DFT results

* tetragonal Ti2ZrRh in P4/mmm: PBEsol density of electronic states g(E) within roughly 0.2 eV on either side of the Fermi level 1.055 states/eV per atom, ⟨v_F⟩ 2.861 10⁵ m/s, polycrystalline shear modulus in the Voigt-Reuss-Hill approximation 47.46 GPa, Hill-averaged Young's modulus 127.8 GPa, elastic stiffness c11 183.6 GPa, elastic stiffness c12 144.9 GPa
* Au6ZnCu2 in P-1: r²SCAN density of electronic states g(E) within roughly 0.4 eV on either side of the Fermi level 0.278 states/eV per atom, highest zone-center phonon frequency of the computed cell 184.6 cm^-1
* trigonal CaMg5As4 in P-3m1: MACE-MPA-0 (machine-learned potential) elastic stiffness c44 22.52 GPa, ν_VRH 0.317, longitudinal acoustic velocity (polycrystalline average) 4.905 km/s, polycrystalline shear wave velocity 2.539 km/s, elastic Debye temperature θ_D 298.3 K
* tetragonal NaLiRaSnSe4 in I-4, +3.6% [001] uniaxial strain, lateral dimensions fixed: AM05+SOC theoretical direct band gap 1.907 eV
* RbCaSbI6 in P312: HSE06 theoretical direct band gap 3.278 eV
* tetragonal SnSiO4 in I41/a: AM05 V/N 9.9 Å³ per atom
* trigonal TaV3Ga2C2 in P3m1: PBEsol elastic stiffness c33 316.6 GPa, elastic stiffness c44 151.2 GPa, ν_VRH 0.227, longitudinal acoustic velocity (polycrystalline average) 6.584 km/s, polycrystalline shear wave velocity 3.915 km/s, elastic Debye temperature θ_D 559.9 K
* cubic LiYRhSb in F-43m, lattice fixed to that of LiScRhSb: DD-r2SCANH theoretical bandgap energy 1.32 eV